Li₂MgFeSi₅O₁₃ (P1̄) by r2SCAN meta-GGA -> ΔHf -2.78 eV per atom
Mg₆Zn₇ (R3̄m) by r2SCAN meta-GGA -> ΔHf -0.12 eV per atom
MgTiRh (P4/nmm) by r2SCAN meta-GGA -> ΔHf -0.60 eV per atom
monoclinic UFeGe (P2₁/m) by r2SCAN meta-GGA -> ΔHf -0.31 eV per atom
LaSnO (P4/nmm) by HSE06 hybrid DFT -> ΔHf -2.27 eV per atom
Mg₂Rh₃P₃ (Immm) by r2SCAN meta-GGA -> ΔHf -0.72 eV per atom
YCr(BO₃)₂ (R3̄) by r2SCAN+rVV10 -> ΔHf -2.98 eV per atom
Tl2SnSeS2 (C2/m) by r2SCAN meta-GGA -> ΔHf -0.49 eV per atom
Zr₂SiAsPo₂ (P4̄m2) by r2SCAN meta-GGA -> ΔHf -0.80 eV per atom
Sr7Cu8TiO16 (I4/mmm) by r2SCAN+U -> ΔHf -1.96 eV per atom
GdBiTe3 (R3m) by HSE06+D3 -> ΔHf -0.91 eV per atom
LiSc₂Os (Fm3̄m) by r2SCAN+rVV10 -> ΔHf -0.30 eV per atom
Pt₃SnC₃₂S₁₆F₄₈ (P1̄), NM calculation by r2SCAN+D4 -> ΔHf -1.09 eV per atom
TiMoN₂ (Pmmn) by r2SCAN meta-GGA -> ΔHf -1.20 eV per atom
AgCr₇N₁₆ (Amm2) by r2SCAN meta-GGA -> ΔHf -0.04 eV per atom
perovskite potassium trifluorozincate (Pm3̄m) by r2SCAN+rVV10 -> ΔHf -2.88 eV per atom
ZnHfN₂ (P3m1) by r2SCAN+rVV10 -> ΔHf -1.23 eV per atom
gallium(III) oxide (Ga₂O₃) (Cc) by r2SCAN+rVV10 -> ΔHf -1.95 eV per atom [experiment: Ga2O3 (C2/m): formation enthalpy -259.9 kcal/mol (298 K)]
TiMnIr₂ (P4/mmm) by r2SCAN meta-GGA -> ΔHf -0.78 eV per atom
Y₇SbS₅ (Cmcm) by DFT (PBEsol) -> ΔHf -1.86 eV per atom
Ca3MgV12O32 (C2/m) by HSE06 hybrid DFT -> ΔHf -2.61 eV per atom
TaW₁₅B₁₆ (C2) by r2SCAN meta-GGA -> ΔHf -0.40 eV per atom
SnSiO4 (I-4) by HSE06 hybrid DFT -> ΔHf -2.12 eV per atom
LaV₃O₉ (C222₁) by r2SCAN meta-GGA -> ΔHf -2.82 eV per atom
BaNi2(AsO4)2 (R-3) by r2SCAN+U -> ΔHf -1.84 eV per atom
Sr2YFe3O8 (P4/mmm) by r2SCAN meta-GGA -> ΔHf -2.55 eV per atom
FeCo4Ni7 (P-1) by r2SCAN meta-GGA -> ΔHf -0.03 eV per atom
TbMn₂Si₂ (I4/mmm) by r2SCAN meta-GGA -> ΔHf -0.64 eV per atom
BaMgTe₂ (Pnma) by r2SCAN meta-GGA -> ΔHf -1.54 eV per atom
BaSrNi (P21/m) by r2SCAN+rVV10 -> ΔHf 0.04 eV per atom
Sr₁₆Sc₇ZrW₈O₄₈ (P1) by r2SCAN+U -> ΔHf -3.18 eV per atom
Hf₂Ti₃C₄ (C2/m) by r2SCAN meta-GGA -> ΔHf -0.97 eV per atom